Calculated properties

- Ba₇Pt(BO₃)₆ [R3̄]: r²SCAN hole mass (in the ab plane) 17 m_e, hole mass (along c) 12 m_e